Simulation summary

- α-quartz SiO2 (P3221), interstitial O next to interstitial O, charge -1, spin 1/2, about C1 symmetry, nucleus: O with 2 Si at 1.61 to 1.64 Å, 2.42 Å from the atom with the most spin: DFT-HSE06 isotropic ¹⁷O hyperfine coupling a -1.34 MHz, axial ¹⁷O hyperfine coupling b (A∥ = a + 2b) -4.10 MHz, quadrupole coupling eQVzz/h of ¹⁷O -5.64 MHz, field-gradient asymmetry η 0.09, net spin on the atom (in its Voronoi cell) 0.019 electrons, net p spin on the atom (in its PAW sphere) 0.017 electrons
- monoclinic HfO₂, W substituting for Hf, charge 0, spin 1, about C1 symmetry, nucleus: O with 1 W at 2.14 Å and 3 Hf at 2.16 to 2.24 Å, 2.14 Å from the atom with the most spin: PBEsol on HSE06 geometries isotropic ¹⁷O hyperfine coupling a 1.53 MHz, axial ¹⁷O hyperfine coupling b (A∥ = a + 2b) 2.11 MHz, quadrupole coupling eQVzz/h of ¹⁷O -1.92 MHz, net spin on the atom (in its Voronoi cell) 0.070 electrons